{"formula": "Sc2CS", "sg": "P-4m2", "xc": "PET-OMat-S (machine-learned potential)", "elastic constant C44 [GPa]": 33.56, "Poisson's ratio (Hill average)": 0.352, "longitudinal speed of sound in a polycrystal [km/s]": 6.666, "transverse speed of sound in a polycrystal [km/s]": 3.187, "elastic Debye temperature [K]": 393.7}
{"formula": "AgPd2Sb", "sg": "P4/mmm", "xc": "BLYP", "bulk modulus [GPa]": 91}